Computed values

Task: estimate the ωB97M-V/SMD//B3LYP-D4 result for the aqueous cleavage of the Ge-Ge bond of Ge(OH)2F-GeH3 (a cluster model of germanium) by HF (3 further explicit waters, etchant at 1 mol/L, associative path) (remark: this method missed its lab check).
Answer: relative Gibbs energy of the pre-reactive complex (25 °C, separated reactants as zero) 21.7 kJ mol⁻¹, Gibbs energy change at 25 °C on going from the separated reactants to transition state 1 (Ge-F formation accompanied by 2 H transfers) 51.3 kJ mol⁻¹, ΔG(INT1, adduct) at 25 °C relative to separated reactants 15.6 kJ mol⁻¹, Gibbs free energy of TS2 (Ge–Ge cleavage and H transfer) relative to the separated reactants at 25 °C 175.3 kJ mol⁻¹, relative free energy of the bond-cleaved second intermediate bearing a new group on its center (25 °C, sum of isolated reactants set to zero) 168.3 kJ mol⁻¹ and Gibbs free energy of the product complex relative to the separated reactants at 25 °C 22.0 kJ mol⁻¹

Task: estimate the PBEsol on HSE06 geometries result for the complex formed by gallium on the arsenic site and an arsenic-site vacancy in zinc blende AsGa (charge 0, spin 1/2, about C1 symmetry, nucleus: Ga with 3 As at 2.50 to 2.63 Å and 1 Ga at 2.80 Å, 5.2 Å from the atom with the most spin) (remark: the isotropic part lacks core polarization).
Answer: ⁶⁹Ga isotropic hyperfine coupling -27.0 MHz and Ga-69 dipolar hyperfine constant A$_{dip}$ (A∥ = A$_{iso}$ + 2A_dip) -0.70 MHz

Task: estimate the r²SCAN+rVV10 result for Re on Ge's site in cristobalite-like GeSe2 (I-42d) (remark: the spin is unsure).
Answer: number of unpaired electrons in the +2 charge state 1, number of unpaired electrons in the +1 charge state 0.0, number of unpaired electrons in the 0 charge state 1, number of unpaired electrons in the -1 charge state 0.0, number of unpaired electrons in the -2 charge state 1 and number of unpaired electrons in the -3 charge state 0.0

Task: estimate the rev-vdW-DF2 result for SiHCl3 adsorbed on Si-terminated NiSi2(111) precovered with 1.7 PF3 per nm² (1.15 nm² cell).
Answer: chlorine–silicon bond length in the adsorbate 2.05 Å and silicon–hydrogen bond length in the adsorbate 1.48 Å

Q: What does HSE06 ΔSCF on r²SCAN geometries give for a nitrogen-vacancy complex in Ge-I (at the measured lattice, charge -1, atom: Ge with 3 Ge at 2.49 to 2.50 Å, 2.0 Å from the defect) (remark: such values missed their lab check; the ground state's spin is unsure; one k-point can split like atoms by about 0.3 eV)?
A: The Ge 2p XPS chemical shift relative to the defect-free host is -0.98 eV.

Task: estimate the r²SCAN result for cleavage fracture on (10$\bar{1}$1) planes in rhombohedral LiO$_3$Ta (R3c) (LiNbO$_3$ structure type, corrugated cleavage plane, 0.60 Å interlock, both surfaces O-terminated) (remark: may depend on the slab's thickness; this cut was chosen for its relaxed work, and a flat one may break fewer bonds).
Answer: unrelaxed cleavage energy at full separation 6.025 J/m²

Q: What does DD-r²SCAN give for the complex formed by chlorine substituting for oxygen and magnesium substituting for gallium in β-Ga$_2$O$_3$ (C2/m) (lowest formation energy configuration for each q) (remark: the supercell may bias an open shell's anisotropy; not checked against measurements)?
A: The P$_{min}$ (q = +1, E$_F$ at VBM), lowest principal value of the elastic dipole tensor P$_{ij}$ (P > 0 for expansion) is 13.5 eV, the intermediate principal component of the defect elastic dipole in charge state +1, Fermi energy at the valence-band maximum, positive for a defect that expands the host is 16.0 eV and the largest eigenvalue of the defect force-dipole tensor at charge +1, with the Fermi level at the valence band edge (positive when the defect expands the lattice) is 21.8 eV.

Q: What does HSE give for a Si atom (bonded to 1 O at 1.68 Å and 3 Si at 2.36 to 2.38 Å; 1.9 Å from the defect's centre; 2.6 Å into the Si from the interface) at a regular Si-Si bond with added Cl (charge 0; spin moment 1 μB; 1.0 Å into the Si from the interface) in a stack of SiO2 on Si(001) (model 2) (remark: one small model of the interface; the named bond stays whole, and another breaks)?
A: The net charge on Si from ground-state IAO population analysis is 0.47 e.

Task: estimate the r²SCAN+rVV10 result for (Al, Ta)-codoped t-Hf$_{0.5}$Zr$_{0.5}$O$_2$ (P42/nmc) with dopants on 6.25% and 6.25% of cation sites, respectively (lattice-matched to the polar phase's (001) plane under +2% biaxial strain, own minimum-energy orientation, cation disorder from a single Hf$_{14}$Zr$_{14}$Al$_2$Ta$_2$O$_{64}$ SQS) (remark: the tetragonal cell is distorted, and is tetragonal only on average).
Answer: mean bond length at Ta sites 1.998 Å

Task: estimate the LDA result for B/Gd co-doped zinc-blende AlN (12.5% B and 12.5% Gd, as fractions of cation sites) (fully relaxed, single Al$_{36}$B$_6$Gd$_6$N$_{48}$ SQS) (remark: not checked against measurements).
Answer: lattice parameter a 4.385 Å

Task: estimate the HSE result for a vacancy of O next to interstitial H in α-quartz SiO2 (P3221) (net spin 0 μB at charge +1 and 1 μB at charge 0) (remark: one charge is never the lowest (negative U)).
Answer: ΔQ (+1/0) 9.31 amu^½ Å and maximum atomic displacement between charge states +1 and 0 0.82 Å

Q: What does HSE06 on r²SCAN geometries give for a Ga atom (with a share of the trapped electrons; neighbours O at 1.87, 1.93 and 1.98 Å; nearest metal Ga at 2.47 Å; 1.66 Å from the defect) at an O vacancy holding one H (charge -1; as H on metal; the missing O was bonded to 2 Ga and 2 Zn; nearest metals Ga at 1.1 Å, Ga at 1.7 Å, Zn at 2.3 Å, Zn at 2.4 Å and Zn at 3.5 Å) in amorphous Ga-Zn oxide (Ga:Zn = 1:1) (remark: such values missed their lab check; a learned potential made the glass; metals trap two of the electrons)?
A: The gallium-71 quadrupolar coupling C_Q is -22.4 MHz and the quadrupole asymmetry parameter η is 0.52.